Calculated properties

| Compound | System | Theory | Remark | Mo 3d5/2 core-level binding energy relative to E_F (calibrated against one experimental peak) [eV] | Binding energy offset of the molybdenum 3d5/2 photoemission peak from the substrate's own peak [eV] |
|---|---|---|---|---|---|
| bare Mo(110) slab | surface Mo atom (bonded to 10 Mo, and to W and Cl of the adsorbate; 0.1 Å above the adsorbate-free surface's top heavy atom; one of 2 alike) beside reacted WOCl4 (split into Cl3OW (on Mo) and Cl (on Mo)), at a coverage of 0.89/nm² | PBEsol ΔSCF on r2SCAN+rVV10 geometries | its lab check passed, but had no case like this; other products may be lower | 227.63 | -0.27 |